Simulation summary

crystal, symmetry, system, functional, theoretical band gap [eV]
HfSn3O8, No. 111, -, GGA-PBEsol, 1.7
CaMg2As2, No. 164, +1.6% (0001) biaxial strain, HSE06@PBE, 1.8
In2BAlN4, I-4, -, HSE06, 2.6
diyttrium triselenide (Y2Se3), No. 166, in the unit cell of Bi2Se3, LDA, 1.5
ordered InP0.5As0.5, No. 115, -, r²SCAN+D3(BJ), 0.7
HfZrTi2O8, P422, -, WC, 3.0
CdZn2O3, No. 44, "(001)-plane biaxial strain: +1.5%, cell clamped out of plane", GGA-PBE, 0.2
molybdenum dioxydibromide (MoO2Br2), No. 9, -, r²SCAN, 1.3